Computed values

La2CoNi3 (R-3m) was studied in r²SCAN, where its modulus of rigidity equals 23.9 GPa, its Young's modulus equals 66.1 GPa, its transverse contraction ratio equals 0.38, its density equals 8.70 g/cc, its bulk modulus under hydrostatic loading equals 93.3 GPa and its AU equals 0.21.
Within r²SCAN, Ba2CuAu3Ge4 (P-4m2) is found to have a formation energy from the elements of -0.47 eV/atom.
γ-barium pentafluoroaluminate (P21) was studied in HSE06, where its calculated minimum direct band gap equals 9.79 eV and its calculated band-gap energy (incl. SOC) equals 9.80 eV.
Within r²SCAN, SrCu10In (Pmmm) is found to have a Bader volume averaged over Sr sites of 17.1 Å³, a Bader volume averaged over Cu sites of 14.0 Å³ and a Bader volume averaged over In sites of 19.2 Å³.
LaZrIn6 (P4/mmm) was studied in r²SCAN, where its L* value equals 85, its CIE a* equals -2, its CIELAB b* equals 4 and its chroma in the CIE L*a*b* colour space equals 4.
Ba3Ag2Al4 (C2/m) was studied in r²SCAN, where its calculated band-gap energy equals 0.00 eV.
Within r²SCAN, Ba4RhSbO8 (Cmmm) is found to have a hole effective mass along a of 2.5 mₑ, a mh* along c of 3.4 mₑ and a m*h,b of 4.0 mₑ.
In the lab, Ni2SiO4 (orthorhombic, Pnma) shows a refractive index of 1.976 (at 589 nm, least principal value). Within r²SCAN+U shifted to the HSE06 gap, nickel orthosilicate spinel is found to have a refractive index in the long-wavelength limit of 1.89, an optical permittivity ε_opt of 3.59, a RI at 589 nm of 1.92, an Abbe number of 44, a direct absorption onset at α = 1 μm⁻¹ of 5.32 eV and a calculated absorption edge offset above Eg of 0.39 eV.
VFePt2 (P4/mmm) was studied in r²SCAN, where its V spin moment magnitude (with SOC) equals 2.04 μ_B, its Fe spin moment magnitude (with SOC) equals 3.11 μ_B, its Pt spin moment magnitude (with SOC) equals 0.16 μ_B and its total spin magnetization with SOC equals 0.99 μB per formula unit.
Within r²SCAN+U, MnSn2O6 (P42/mnm) is found to have an O 2p orbital occupancy per atom of 5.0 and an occupied O 2p band centre relative to the VBM of -2.82 eV.
Within r²SCAN, YPd2ZnGa2 (P-3m1) is found to have a reflection dip wavelength λ_dip of 400 nm and a reflectance at the dip of 35 %.
Within r²SCAN+rVV10, Cs4SrH6 (R-3c) is found to have an energy above the hull (EAH) of 34 meV/atom, a crystal binding energy relative to isolated atoms of 2.11 eV/atom and a density of 3.46 g/cc.